compound  space group  system  theory  remark  result
α-quartz SiO2  P3221, trigonal  H interstitial defect next to F on the O site (H(i)–F(O)), charge -1, spin 1/2, about C1 symmetry  DD-PBE0 on HSE06 geometries  this charge is never the stable one  net spin on all the F atoms 0.04 electrons; net spin on all the H atoms 0.24 electrons; net spin on all the O atoms 0.20 electrons; net spin on all the Si atoms 0.53 electrons
Si–N bond cleavage by HF together with H3O⁺ in the silicon nitride cluster model Si(NH2)3-NH2 in aqueous solution  -  3 further explicit waters, etchant at 1 mol/L, its parts already together, associative path  ωB97M-V/C-PCM//B3LYP-D4  this method missed its lab check; ωB97M-V's Si-N barriers are far below those from measured etch rates  Gibbs energy barrier at 25 °C (largest rise from the reactants or any minimum reached first) 34.9 kJ/mol; log10 of the Eyring rate per bond in s⁻¹ (25 °C, 1 mol/L of preassociated etchant) 6.7
amorphous In-Ga mixed oxide with a molar In-to-Ga ratio of 2:1  -  O atom (bonded to 1 In and 2 Ga; to 2 In and 2 Ga without the defect; 3.50 Å from the defect) at interstitial H (charge +1; as a hydroxyl; nearest metals Ga at 2.4 Å, In at 2.4 Å, Ga at 2.6 Å, Ga at 2.6 Å and In at 2.8 Å)  HSE06 on r2SCAN geometries  such values missed their lab check; a learned potential made the glass; includes a lasting rearrangement of the glass  quadrupole coupling C_Q of ¹⁷O -3.38 MHz
gas-phase ion-pair formation e⁻ + AlCl2(Me-amd) → AlCl2⁻ + Me-amd⁺ (rearranged) + e⁻  -  Me-amd: N,N'-dimethylacetamidinato  B2GP-PLYP-D3(BJ)//ωB97X-D3(BJ)  not checked against measurements  thermochemical threshold energy at 0 K 11.29 eV
rutile MgF2  P42/mnm  interstitial B  r²SCAN  -  Bader charge of the B atom (defect charge +3) 2.53 e; Bader charge of the B atom (defect charge +2) 1.75 e; Bader charge of the B atom (defect charge +1) 1.02 e; Bader charge of the B atom (defect charge 0) 0.13 e; Bader charge of the B atom (defect charge -1) -0.62 e
amorphous In-Ga-Zn-O (In:Ga:Zn = 10:1:1)  -  Ga atom (bonded to 4 O; to 5 O without the defect; 2.35 Å from the defect) at an O vacancy holding two H (charge +2; as one H on metal and a hydroxyl; the missing O was bonded to 2 In, 1 Ga and 1 Zn; nearest metals In at 2.1 Å, Zn at 2.2 Å, In at 2.2 Å, Ga at 2.4 Å and Ga at 3.7 Å)  r²SCAN  such values missed their lab check; a learned potential made the glass  quadrupole coupling C_Q of ⁷¹Ga 17.8 MHz; field-gradient asymmetry η 0.59
hcp Co  P63/mmc  Ru on Co's site  PBEsol  the same calculation in RPBE missed its lab check  relaxation volume 3.2 Å³; slope of the formation energy with tensile biaxial strain in the (001) plane -82 meV/%; slope of the formation energy with tensile strain under uniaxial stress along [100] -24 meV/%
aqueous [AsCl4]⁻  -  distorted seesaw, singlet  ωB97M-V/SMD//B3LYP-D4 with no outer waters  -  intrinsic atomic orbital charge on As 0.92 e; mean intrinsic atomic orbital charge per Cl ligand -0.48 e
monoclinic HfO2  P21/c, monoclinic  O vacancy defect next to Sn on the Hf site (VO–SnHf), on the O site with 3 Hf neighbours at a mean 2.08 Å, net spin 1 μB at charge +1 and 0 μB at charge 0  HSE06  one charge is never the lowest (negative U); such values missed their lab check  emission width at 0 K (electron capture at charge +1) 0.49 eV
the gas-phase abstraction MoI4 + H → MoI3 + HI  -  -  PBE0-D3(BJ)//ωB97X-D3(BJ)  the same calculation in ωB97M-V missed its lab check on activation energies; a lower saddle may exist  activation enthalpy at 298 K (from separated reactants, quartet path) -61.1 kJ/mol
decomposition of chemisorbed or physisorbed CNH2 to surface-bound CNH and H on N/Ti-terminated TiN(100)  -  -  harmonic transition-state theory on r2SCAN+rVV10//rev-vdW-DF2  the same calculation in rev-vdW-DF2 missed its lab check on barriers  log10 of the forward rate constant in s⁻¹ (200 °C) 5.4; log10 of the forward rate constant in s⁻¹ (300 °C) 6.7; log10 of the forward rate constant in s⁻¹ (400 °C) 7.7; log10 of the backward rate constant in s⁻¹ (300 °C, per site at unit coverages) 5.5
wurtzite AlN alloyed with Sr and Hf at 8.33% and 8.33% of the cation sites, respectively  -  stress-free, one quasi-random Al40Sr4Hf4N48 cell  LDA  -  longitudinal sound speed along c at open circuit 8.44 km/s
amorphous In-Ga-Zn-O (In:Ga:Zn = 2:1:3)  -  In atom (bonded to 5 O; to 6 O without the defect; 3.70 Å from the defect) at interstitial H (charge +1; as a hydroxyl; nearest metals Zn at 2.3 Å, Zn at 2.4 Å, Ga at 2.5 Å, In at 2.9 Å and In at 2.9 Å)  LAK on r2SCAN geometries  such values missed their lab check, which had only other elements; a learned potential made the glass  quadrupole coupling C_Q of ¹¹⁵In 230 MHz
O in place of one Si atom in the top plane of the Si-terminated Mo3Si(110) surface  -  O relaxes off the site  BEEF-vdW on rescaled rev-vdW-DF2 geometries  the same calculation in rev-vdW-DF2 missed its lab check on pure metals  substitution energy (O taken from gaseous H2O minus H2, Si returned to solid Si) 1.49 eV; segregation energy (from the like site 3.2 Å deep, negative if this site is favored) -2.65 eV
gaseous Al(Me-amd)(CH3)2  -  10 Pa in 100 Pa of N2, Me-amd: N,N'-dimethylacetamidinate  unimolecular rate theory on ωB97M-V//PBE0-D3(BJ)  this method missed its lab check on main-group rates  log10 of an upper bound on the total one-step unimolecular decomposition rate in s⁻¹ (100 °C) -22.1; log10 of an upper bound on the total one-step unimolecular decomposition rate in s⁻¹ (200 °C) -14.4; log10 of an upper bound on the total one-step unimolecular decomposition rate in s⁻¹ (300 °C) -9.0; log10 of an upper bound on the total one-step unimolecular decomposition rate in s⁻¹ (400 °C) -4.8; temperature at which an upper bound on the total one-step unimolecular decomposition rate reaches 0.01 s⁻¹ 490 °C
180° DW on (110) in o-Zr0.75Hf0.25O2 (Pca21)  -  with the tetragonal pattern kept and the polar layers in register, cations ordered with one Hf in each 12-atom cell  r2SCAN+rVV10  not checked against measurements  calculated band gap (of a single domain, on the supercell's k-mesh) 4.48 eV; calculated band gap (with the walls, on the supercell's k-mesh) 4.39 eV; valence band edge relative to a single domain's 0.08 eV; conduction band edge relative to a single domain's -0.01 eV
amorphous Si46N32C26H28 (SiCN:H, [H] = 21 at.%)  -  reaction Si-H + HF → Si-F + H2 of one molecule with one Si-H bond, mean over 3 typical bonds  r2SCAN on r2SCAN+rVV10 geometries  the same calculation in r2SCAN+rVV10 missed its lab check on reaction energies; the glass is a bond-switching model; this glass's gap and easiest reactions may be those of defects  reaction energy (from the free gas and the empty glass, with the by-product removed to the gas, negative if favourable) -1.48 eV
reaction SiHI2* → SiI2* + H* on Si-terminated ZrSi2(021) (axes c < a < b)  -  -  RPBE//rev-vdW-DF2  -  activation barrier from the adsorbed reactant 0.52 eV
amorphous In-Zn oxide (In:Zn = 5:1)  -  O atom (bonded to 4 In; 3.03 Å from the defect) at an O vacancy holding one H (charge +1; as H on metal; the missing O was bonded to 3 In; nearest metals In at 2.1 Å, In at 2.3 Å, In at 2.5 Å, In at 3.1 Å and In at 3.2 Å)  LAK on r2SCAN geometries  such values missed their lab check; a learned potential made the glass  quadrupole coupling C_Q of ¹⁷O 1.75 MHz
bare Cu(111)  -  reaction Ru(dmbd)(CO)3 → Ru(CO)3* + dmbd* (Ru(dmbd)(CO)3 = tricarbonyl(2,3-dimethylbutadiene)ruthenium) at a full inhibitor layer of ethanol (bound by EtOH → C2H5O* + ½ H2; 4.7 per nm²), less one molecule per cell,, 1.48 nm² cell, gas at 10 Pa  transition-state theory on r2SCAN+rVV10  not checked against measurements; from a constrained structure, not a true saddle; the inhibitors move aside, over an unknown barrier; with estimated vibrations  Arrhenius activation energy of the reaction from the adsorbed state (250 °C) 0.35 eV; log10 of the prefactor of the reaction from the adsorbed state in s⁻¹ (250 °C) 11.1; log10 of the rate constant of the reaction from the adsorbed state in s⁻¹ (250 °C) 7.7; log10 of the reverse rate constant in s⁻¹ (250 °C) 5.7; log10 of the forward rate per site in s⁻¹, ignoring the reverse reaction (250 °C) -0.7
reaction Mo(CH2CHCH2)Cp(CO)2* → Mo(CH2CHCH2)Cp(CO)* + CO* on Mo(110) precovered with 1.1 (Cp) per nm²  -  1.75 nm² cell  harmonic transition-state theory on RPBE//rev-vdW-DF2  it may split as it lands; may be too fast, as any rise to the separated fragments isn't counted  log10 of the forward rate constant in s⁻¹ (200 °C) 9.2; log10 of the forward rate constant in s⁻¹ (300 °C) 9.8; log10 of the forward rate constant in s⁻¹ (400 °C) 10.2
AlN(10-10) surface terminated by one NH2 per top-layer Al and one H per top-layer N  -  reaction N-H* + N-AlMe(OiPr)* → (N)2Al(OiPr)* + CH4 (later ligand exchange; following N-H* + AlMe2(OiPr) → N-AlMe(OiPr)* + CH4; the grafted Al is bonded to one N and one NH2 of the surface), 0.93 nm² cell  rev-vdW-DF2//r2SCAN+rVV10  not checked against measurements; may be largely strain  reaction energy (to the separated products) 0.43 eV; reaction energy (to the adsorbed products, before desorption) 0.26 eV; desorption energy of the gaseous product 0.16 eV
gas-phase reaction Ti(iPr)(OMe)3 → Ti(OMe)3 + iPr  -  -  r2SCAN-D4//PBE0-D3(BJ)  -  bond dissociation enthalpy at 298 K 206.4 kJ/mol
gaseous (dimethylamino)trimethylsilane (SiMe3(NMe2))  -  C atom (bonded to 3 H and Si; one of 3 alike), isolated molecule  r2SCAN+rVV10  -  bond length C-H 1.09 Å; bond length C-Si 1.87 Å